{"formula": "benzotriazole adsorbed on fluorinated monoclinic HfO2(-111), with 18.3 F per nm²", "case": "adsorbed without dissociation, 0.76/nm²", "xc": "ωB97M-V//r2SCAN+rVV10", "remark": "not checked against measurements; the surface is metastable, as it has a lower form; a bond of the surface opens", "adsorption energy (negative if bound) [eV]": -1.69}
{"formula": "atomic N adsorbed on α-cristobalite SiO2(101) with 4.9 single silanols per nm²", "case": "coverage of 0.61 × 10¹⁴ cm⁻²", "xc": "HSE06-D3//r2SCAN+rVV10", "remark": "the same calculation in r2SCAN+rVV10 missed its lab check; at best metastable, as a reacted form is lower in r2SCAN+rVV10; a bond of the surface opens", "adsorption energy (negative if bound) [eV]": -0.33, "adsorption energy (against half a free N2 molecule) [eV]": 4.58}